First-principles data

When a slab cut parallel to the (110) plane of W5As4 (about 14 Å thick) is calculated with DFT-r2SCAN, the computed band gap is 0.0 eV. We ran DFT-HSE06 on the tetragonal SnInPd2Sr(100) surface (P4/nmm) (7.0 Å film) and found that its computed band gap is 0.0 eV. We ran HISS on the rhombohedral GaCuSr2(11-20) surface (R3m) (4.3 Å film) and found that its computed band gap is 0.0 eV. When the monoclinic Ag2BaSiSe2Te2(100) surface (C2) (14.7 Å film) is calculated with HISS (remark: doubtful: the cells may differ in a second way, such as a distortion that only some of them made, so their differences needn't come from the stated change), the computed band gap is 2.2 eV.